Simulation summary

r²SCAN predicts that W substituting for Al at the Σ5 (310)[001] symmetric tilt grain boundary in θ-CuAl2 (solute coverage 1.1 atoms/nm²) (remark: not checked against measurements; may include another fault beside the boundary) has a segregation energy from the same sort of site in bulk CuAl2 (negative if bound) (most stable site) of -0.55 eV.